Computed values

LDA predicts that MnLaNP (space group P4/nmm, No. 129) (no spin) has a N(E) within ~0.4 eV of E_F of 0.633 states/eV per atom.
MS-PBEl gives Al9Cu4Ni2 (space group P-3m1, No. 164) (at 5 GPa) a N(E) within ~0.4 eV of E_F of 0.226 states/eV per atom.
LDA gives Co3U2Si (space group P63/mmc, No. 194) (+3.6% biaxial strain in the (0001) plane) a N(E) within ~0.4 eV of E_F of 1.735 states/eV per atom, a spin polarization near the Fermi level of 2.62 % and a max. atomic spin moment m_s of 0.119 Bohr magnetons.
r2SCAN-L gives Al4Pt5PdCa2 (space group Cmmm, No. 65) (remark: doubtful) a N(E) within ~0.4 eV of E_F of 0.271 states/eV per atom.
r2SCAN gives Pt4S3SeTe4 (space group P3m1) (remark: doubtful) a N(E) within ~0.4 eV of E_F of 0.500 states/eV per atom.
r2SCAN-L predicts that In4Cu3Ni5 (space group P3m1, No. 156) has a N(E) within ~0.4 eV of E_F of 0.575 states/eV per atom.
r2SCAN predicts that Pt5Pd3Fe (space group Imm2, No. 44) (spins alternating (110) planes) has a N(E) within ~0.4 eV of E_F of 0.969 states/eV per atom, a max. atomic spin moment m_s of 3.637 Bohr magnetons and an energy difference E − E(FM start) of 134.7 meV per Fe atom.
PBEsol+SOC gives Sn3HfSe8 (space group P-3m1, No. 164) (on the lattice of VSn3Se8) a N(E) within ~0.4 eV of E_F of 0.221 states/eV per atom.
PBEsol gives Ti4HfN (space group C2/c, No. 15) (+3.6% biaxial strain in the (010) plane) a N(E) within ~0.4 eV of E_F of 0.999 states/eV per atom, an energy difference ΔE with respect to the unstrained lattice of 24.95 meV/atom and an avg. in-plane stress (+ = tension) of 6.971 GPa.
r2SCAN predicts that lead dioxide (PbO2) (space group Pnma, No. 62) (-1.5% biaxial strain in the (010) plane) (remark: doubtful: the average over energy may be far from the value at the Fermi level itself, and can even change the other way) has a N(E) within ~0.4 eV of E_F of 0.512 states/eV per atom.
r2SCAN predicts that Co6BSnPb (space group P42/mmc, No. 131) has a N(E) within ~0.4 eV of E_F of 0.888 states/eV per atom, a spin polarization near the Fermi level of -53.66 % and a max. atomic spin moment m_s of 1.401 Bohr magnetons.
HSE12s gives ZnIn5 (space group Pmma, No. 51) a N(E) within ~0.4 eV of E_F of 0.386 states/eV per atom.
r2SCAN gives InPtNiMg (space group P4/mmm, No. 123) a N(E) within ~0.4 eV of E_F of 0.387 states/eV per atom.
rev-vdW-DF2 gives PtSn2TiSe8 (space group Cm, No. 8) a N(E) within ~0.4 eV of E_F of 0.333 states/eV per atom.
HISS gives CdZn2Co6Si3 (space group Cmmm, No. 65) (remark: doubtful: a missing or small moment may come from starting with too little spin, or none) a N(E) within ~0.4 eV of E_F of 0.308 states/eV per atom.
r2SCAN+rVV10 predicts that Ni11Si5 (space group Pm-3m, No. 221) has a N(E) within ~0.4 eV of E_F of 0.556 states/eV per atom.
LDA gives Ni7Zr4Ge6 (space group Im-3m, No. 229) a N(E) within ~0.4 eV of E_F of 0.766 states/eV per atom.
r2SCAN predicts that Pd3Fe2 (space group Cmcm, No. 63) (spins up-up-down-down) has a N(E) within ~0.4 eV of E_F of 0.830 states/eV per atom, a max. atomic spin moment m_s of 3.220 Bohr magnetons and a ΔE vs. the FM-start solution of 107.4 meV per Fe atom.
PBEsol+SOC gives NiCo2Ir12 (space group I4/m, No. 87) a N(E) within ~0.4 eV of E_F of 1.129 states/eV per atom, a max. atomic spin moment m_s of 1.092 Bohr magnetons and a maximum absolute m_orb over all atomic sites of 0.043 Bohr magnetons.
HSE06 predicts that Mo2VZrN4 (space group P2/m, No. 10) (P2/m order with 22% unlike pairs) has a N(E) within ~0.4 eV of E_F of 0.318 states/eV per atom.
r2SCAN+rVV10 predicts that SnSi4C (space group P3m1) has a N(E) within ~0.4 eV of E_F of 0.194 states/eV per atom.
LDA (VWN) predicts that Nb15Sn (space group Pm-3m) has a N(E) within ~0.4 eV of E_F of 1.168 states/eV per atom.
PBEsol predicts that ZrSc4O (space group C2/c, No. 15) (+1.5% uniaxial strain along [100]) has a N(E) within ~0.4 eV of E_F of 1.148 states/eV per atom, an energy difference ΔE with respect to the unstrained lattice of 1.599 meV/atom and a uniaxial stress (tension positive) of 1.815 GPa.
rMS-RPBEl predicts that Cr6Fe7 (space group R-3m, No. 166) (remark: doubtful) has a N(E) within ~0.4 eV of E_F of 1.003 states/eV per atom, a spin polarization near the Fermi level of -8.39 % and a max. atomic spin moment m_s of 2.444 Bohr magnetons.